Computed values

## Si dangling bond (backed by two Si and one O) with added H near the interface of HfO2/nitrided SiO2 on Si(001), 0.4 Å below the upper SiO2/Si(001) interface (interface 1), in the Si
HSE results
remark: one site in one model
net spin moment (charge state 0): 0.00 μB

## reaction Al(C2H5)(EtCp)* → Al(EtCp)* + C2H5* on Al-terminated RuAl(100)
rev-vdW-DF2 results
remark: this method missed its lab check
activation barrier from the adsorbed reactant: 0.64 eV